Simulation summary

gamma-Si3N4 (Fd-3m), neutral Si vacancy (4-fold site), 28-atom cell, Si-rich by revPBE (remark: doubtful: it includes the strain energy of another functional's geometry) → formation energy 8.9 eV
SrAu5 (P6/mmm), neutral Sr vacancy, 54-atom cell, Au-rich by DFT (LDA) (remark: doubtful: it includes the strain energy of another functional's geometry) → formation energy 2.4 eV
AgBiS₂ (No. 166), neutral Ag on the Bi site, supercell size: 28 atoms, reference: pure elements by PBE+D3(BJ) (remark: doubtful: it includes the strain energy of another functional's geometry) → formation energy 1.8 eV
MoN (No. 194), neutral Mo vacancy defect (site 2 of 2), nitrogen-rich, 32 atoms/cell by AM05 (remark: doubtful: it includes the strain energy of another functional's geometry) → formation energy -0.4 eV
KH₂PO₃S (No. 8), neutral O vacancy defect (next to 1 H), supercell size: 32 atoms, reference: pure elements by MACE-MPA-0+D3(BJ) (machine-learned potential) → formation energy 3.8 eV
hexagonal WSi2 (P6222), neutral O interstitial, 27-atom cell, W-rich by DFT-PBE (remark: doubtful: it includes the strain energy of another functional's geometry) → formation energy 1.7 eV
InBAlAs₃ (No. 44), neutral Al on the In site, supercell size: 30 atoms, reference: pure elements by DFT-r2SCAN (remark: doubtful: it includes the strain energy of another functional's geometry) → formation energy -0.8 eV
CoNiSi₄ (No. 12), neutral Si vacancy defect (next to 1 Co and 3 Ni), supercell size: 36 atoms, reference: pure elements by PET-OMat-S (machine-learned potential) → formation energy 1.7 eV
tetragonal CsAuCl₃ perovskite (No. 139), neutral Cu in an interstitial position, supercell size: 30 atoms, reference: pure elements by PBE+D3 (remark: doubtful: it includes the strain energy of another functional's geometry) → formation energy 1.1 eV
Al₂Cu (No. 12), neutral Cu on the Al site (next to 6 Al and 6 Cu), aluminum-rich, 36 atoms/cell by revPBE+D3(BJ) (remark: doubtful: it includes the strain energy of another functional's geometry) → formation energy 0.3 eV
InGa4AlN6 (P3m1), neutral N vacancy (site 4 of 6), 36-atom cell, from the pure elements by DFT-PBE (remark: doubtful: it includes the strain energy of another functional's geometry) → formation energy 3.4 eV
AlSb (No. 36), neutral Sb on the Al site, +1.2% biaxial (11-20) strain, 32-atom supercell, Al-rich conditions by DFT-PBEsol (remark: doubtful: it includes the strain energy of another functional's geometry) → formation energy 1.6 eV
cubic Nb₃Sn, neutral Sn on the Nb site, niobium-rich, 32 atoms/cell by SevenNet-l3i5 (machine-learned potential) → formation energy 1.7 eV
Ga₃Al₃N₅P (No. 156), neutral N vacancy defect (site 5 of 5), supercell size: 36 atoms, reference: pure elements by DFT-PBEsol → formation energy 3.4 eV
ScGaAl2O6 (R3), neutral Al vacancy (site 1 of 2), 40-atom cell, from the pure elements by MACE-MPA-0 (machine-learned potential) → formation energy 10.8 eV
Pt₁₀HgPbSi₂ (No. 47), neutral Si vacancy defect, supercell size: 28 atoms, reference: pure elements by SevenNet-l3i5 (machine-learned potential) → formation energy 3.8 eV